Within DFT-PBEsol, Mn₆InGaN₂ (space group P4/mmm) is found to have a net magnetic moment of 0.70 μB/atom.
Within DFT-PBE, SrPbCl4 (space group R-3m) (+4.5% uniaxial strain along [11-20]) (remark: without LO-TO splitting) is found to have a highest zone-center phonon frequency of 174 cm-1.
Within rSCAN, NiAgPt₂ (space group P4/mmm) (at the lattice parameters of NiAgCu₂) is found to have a density of states within about 0.2 eV of the Fermi level of 0.703 states/eV per atom, a spin polarisation near the Fermi level of -27.85 % and a largest spin moment on one atom of 0.762 μB.
Within PBE0, marcasite FeS₂ (space group Pnnm) is found to have a calculated smallest direct gap of 3.454 eV.
Within DFT-PBEsol, SrReSbBi (space group I4/mmm) is found to have a volume of 25.9 Å³/atom.
Within DFT-PBEsol, SnSi₅ (space group P2₁/m) (biaxial ε∥ = -1%, (001) plane) is found to have an energy relative to the unstrained cell of 2.375 meV/atom and a mean in-plane stress, positive in tension of -1.681 GPa.
Within DFT-PBEsol, NaLiAsPN₄ (space group I4̄) (uniaxial [001] strain of +1.5%, laterally clamped) is found to have a calculated smallest direct gap of 4.287 eV.
LaCuAl₃ (space group I4mm) was studied in PET-OMat-S (machine-learned potential), where its formation energy equals -0.49 eV/atom.
Sr₂ScNbO₆ (space group I4/m) ([100] axis strained uniaxially by +1.5%) was studied in WC (remark: doubtful), where its hole mass (harmonic mean over directions) equals 2.053 m_e.
Within WC, Rb₂K₃Cl₅ (space group C2/m) (biaxial ε∥ = +1.2%, (010) plane) is found to have a calculated smallest direct gap of 5.249 eV.
SnGeTe₂ (space group R3̄m) was studied in DFT-PBE (remark: without LO-TO splitting), where its highest zone-center phonon frequency equals 136 cm-1.
La₂NiZn₁₀ (space group I4/mmm) was studied in DFT-PBE, where its largest spin moment on one atom equals 0.000 μB.